Calculated properties

Formula, Case, Theory, Remark, ¹⁷O C_Q [MHz]
amorphous InGaZnO₄ with a low mass density of 5.53 g cm⁻³, "O atom (bonded to 1 In, 1 Ga and 1 Zn; 3.89 Å from the defect) at interstitial H (charge -1; as a hydroxyl; nearest metals Zn at 2.4 Å, Zn at 2.5 Å, Zn at 2.6 Å, In at 3.3 Å and Ga at 3.4 Å)", HSE06 on r2SCAN geometries, "such values missed their lab check; a learned potential made the glass; it may ionize in a larger cell; metals trap two of the electrons, and in HSE06 such forms are almost never as stable as charge +1; includes a lasting rearrangement of the glass; the sign means little, as η is near 1", -5.40